{"formula": "AgTi₄C₃", "sg": "P6₃/mmc, No. 194", "case": "B substituting for C (site 2 of 2), x_B = 5.56%", "xc": "MS-B86bl", "density of states within about 0.4 eV of the Fermi energy [states/eV per atom]": 0.442}
{"formula": "Ti3SiO8", "sg": "Cm", "case": "neutral O vacancy (site 6 of 8), 36-atom cell", "xc": "PBEsol+DMFT", "maximum long-time d-shell magnetic moment in the paramagnetic phase [μB]": 0.743, "instantaneous d-shell moment (maximum over sites) [μB]": 1.356}
{"formula": "InGa3N2Sb2", "sg": "C2", "case": "Cd substituting for In, 1 in 4", "xc": "DFT-LDA", "density of states within about 0.4 eV of the Fermi energy [states/eV per atom]": 0.229}
{"formula": "Sn₂Au₅Sb₂", "sg": "C2/m, No. 12", "xc": "r²SCAN+SOC", "density of states within about 0.4 eV of the Fermi energy [states/eV per atom]": 0.373}
{"formula": "RhCo2Ni2Al5", "sg": "P4/mmm", "case": "(101) surface, 5.6 Å film", "xc": "PBEsol+SOC", "density of states within about 0.2 eV of the Fermi energy [states/eV per atom]": 0.675, "largest local spin magnetic moment μ_spin [μB]": 1.206, "maximum magnitude of the site-projected orbital moment [μB]": 0.088}
{"formula": "CdSrSbBr", "sg": "R3̄m, No. 166", "case": "As substituting for Sb, 1 out of 8", "xc": "DFT-LDA", "theoretical gap between the highest occupied and lowest unoccupied levels [eV]": 0.266}
{"formula": "Zn₂Sr", "sg": "P6/mmm, No. 191", "xc": "HSE", "density of states within about 0.4 eV of the Fermi energy [states/eV per atom]": 0.609}
{"formula": "Cu3BiSe4", "sg": "Pmn21", "case": "Cd substituting for Cu (site 1 of 2), 1 in 12", "xc": "DFT-LDA", "remark": "doubtful: it includes the strain energy of another functional's geometry", "substitutional energy [eV]": -0.78}
{"formula": "In3GaSe4", "case": "sheet", "xc": "r²SCAN", "cell parameter a [Å]": 3.963, "unit-cell parameter b [Å]": 6.879, "⟨d_NN⟩ [Å]": 2.578, "distance between the outermost atomic planes [Å]": 5.315, "Se–neighbour distance averaged over the 3 closest atoms [Å]": 2.607}
{"formula": "Ga₆PAs₅", "sg": "C2, No. 5", "xc": "PET-OMat-S (machine-learned potential)", "lowest zone-centre optic mode frequency (negative when imaginary) [1/cm]": 72.70}
{"formula": "Cr₂MgTe₄", "sg": "Fd3̄m, No. 227", "xc": "GGA-PBEsol", "theoretical largest eigenvalue gap in the neighborhood of the Fermi level [eV]": 0.239, "theoretical gap between the highest occupied and lowest unoccupied levels [eV]": 0.239}
{"formula": "TiHf₅N₅", "sg": "C2/m, No. 12", "case": "(100)-oriented surface, 14.1 Å thick film", "xc": "HSEsol", "remark": "doubtful: it includes the strain energy of another functional's geometry", "E_surf [J/m2]": 3.24}